Formula	Case	Method	Remark	Result
reaction Rh(cod)(Cp)* → Rh(cyclo[CCHCHCHCH])(cod)* + H* on Rh(211) precovered with 1.1 (Cp) per nm²	1.78 nm² cell, cod: 1,5-cyclooctadiene	optB88-vdW//rev-vdW-DF2	the same calculation in rev-vdW-DF2 missed its lab check on clean surfaces' barriers; an adsorbate's ring lies on the surface, and has nearly left its metal	energy barrier for the surface reaction from the adsorbed initial state 0.66 eV
cleavage of Al(C2H5)2Br* into Al(C2H5)2* + Br* on a D0₂₃ ZrAl3(110) slab terminated by Al	-	r²SCAN+rVV10//rev-vdW-DF2	the same calculation in rev-vdW-DF2 missed its lab check; a reactant or product has no intact minimum	energy barrier for the surface reaction from the adsorbed initial state 0.02 eV; transition-state energy referenced to the vapour-phase reactant -1.80 eV
N2H4* decomposition to 2 NH2* on the acetylacetonate-covered Mo(321) surface (1.8 ligands/nm²)	1.67 nm² cell, acac: acetylacetonate	rev-vdW-DF2	this method missed its lab check on clean surfaces' barriers; the layer has a lower arrangement that the search missed	energy barrier for the surface reaction from the adsorbed initial state 0.15 eV; reverse activation barrier from the separately adsorbed products 3.61 eV
the reaction Hf(N(CH3)2)2Cp(NH)* → Hf(N(CH3)2)Cp(NH)* + N(CH3)2* on Hf/N-terminated HfN(100)	-	rev-vdW-DF2	this method missed its lab check	energy barrier for the surface reaction from the adsorbed initial state 0.48 eV
the reaction Ni(iPr-amd)* → Ni* + iPr-amd* on Ni/Si-terminated NiSi(010) (axes b < a < c)	iPr-amd: N,N'-diisopropylacetamidinate	r²SCAN+rVV10//rev-vdW-DF2	the same calculation in rev-vdW-DF2 missed its lab check	energy barrier for the surface reaction from the adsorbed initial state 1.10 eV
reaction TiCpCl3* → Ti(cyclo[CCHCHCHCH])Cl3* + H* on Si-terminated C54-TiSi2(111) precovered with 3.3 (Cp) per nm²	1.82 nm² of surface per periodic cell	rev-vdW-DF2	this method missed its lab check on clean surfaces' barriers; a lower path may have been missed	energy barrier for the surface reaction from the adsorbed initial state 1.74 eV; transition-state energy referenced to the vapour-phase reactant 1.09 eV
the reaction Ni(CH2CHCH2)(Cp)* → Ni(CH2CHCH)(Cp)* + H* on Ni-terminated δ-Ni2Si(100) (axes b < a < c) precovered with 22.9 Ni per nm²	1.05 nm² cell	optB88-vdW//rev-vdW-DF2	the same calculation in rev-vdW-DF2 missed its lab check on clean surfaces' barriers; an adsorbate's ring lies on the surface, and has nearly left its metal; an adsorbed state may be short-lived; the barrier may be too high, as the path starts above the reactants' lowest state; the program warned about an electronic state	energy barrier for the surface reaction from the adsorbed initial state 0.52 eV
the reaction CH2CO* → CH2C* + O* on Ir(100)	-	RPBE//rev-vdW-DF2	-	energy barrier for the surface reaction from the adsorbed initial state 0.83 eV; transition-state energy referenced to the vapour-phase reactant -0.52 eV